DFT results

We ran DFT (PBEsol) on NaLiNb2Se4 (P-3m1) and found that its theoretical band gap is 0.49 eV.
We ran r2SCAN+D3(BJ) on rhombohedral GaLa₄Zn₃ (R3̄m) and found that its density of states within about 0.4 eV of the Fermi energy is 0.892 states/eV per atom.
When tetragonal Cl₆CrCs₂Pb (I4/m) is calculated with DFT (r2SCAN), the density of states within about 0.4 eV of the Fermi energy is 0.209 states/eV per atom, the degree of spin polarisation around EF is 100 % and the highest spin moment of any atom is 3.684 μB.
When the (001) surface of CsZnBr3 (C2/m) (17.4 Å film) is calculated with GAM, the theoretical smallest direct gap is 3.788 eV.
We ran SOGGA on In substituting for Tl (site 1 of 2) in Tl6SI4 (P4/mnc) (1 in 24) (remark: doubtful: it includes the strain energy of another functional's geometry) and found that its energy of substitution is 0.32 eV.
When a (001) slab of padmaite (BiPdSe) (9.6 Å slab) is calculated with DFT (PBEsol), the density of states within about 0.2 eV of the Fermi energy is 0.447 states/eV per atom.
When Cu3Au-type MnPt₃ is calculated with r2SCAN+rVV10, the density of states within about 0.4 eV of the Fermi energy is 0.683 states/eV per atom and the highest spin moment of any atom is 4.025 μB. When it is measured, the ordered moment is 3.64 μB (Cu3Au type, for Mn, ordered state).
We ran DFT (r2SCAN) on a (0001) slab of trigonal Co₂Si₃ (P3̄m1) (4.6 Å slab) (remark: doubtful: a missing or small moment may come from starting with too little spin, or none) and found that its WF is 4.77 eV.
When a (010) film of AgNbRb₂S₄ (approx. thickness 14 Å, Te instead of the outermost S) is calculated with hybrid DFT (HSE06), the IP is 5.30 eV.
When tetragonal CsNbTe₄Tl₂ (I4̄2m) is calculated with DFT (r2SCAN), the E_form is -0.64 eV per atom.
We ran optB88-vdW on orthorhombic BaCoSi₂ (Pmmn) and found that its density of states within about 0.4 eV of the Fermi energy is 0.541 states/eV per atom.
When a neutral vacancy on the Cr sublattice (14-fold site) in tetragonal Cr₃V₂ (I4/mmm) (25-site supercell) is calculated with SCAN, the density of states within about 0.4 eV of the Fermi energy is 0.873 states/eV per atom.